DFT (PBEsol) gives the (001) facet of intermetallic Ir2Ni (Pnma, No. 62) (slab thickness = 7.9 Å) a γ_surf of 2.80 J/m². DFT (PBEsol) predicts that a (010) film of RuCuO4 (about 9 Å thick ({100} on the underlying tetragonal axes)) has a mean density of states in a window of roughly ±0.2 eV centred on E_F of 0.562 states/eV per atom. DFT (PBEsol) gives v_Fe[0] in ScFe2CP (Cmcm, No. 63) (30-atom cell, μ_i = μ_i(pure element)) a defect formation enthalpy ΔH_f of 2.65 eV. DFT (r2SCAN) gives As substituting for Ge (next to 2 Ge, 3 Si, 3 Ti and 2 Zr) in ZrTi3Ge3Si5 (P2) (1 in 9) a substitution energy of -0.52 eV.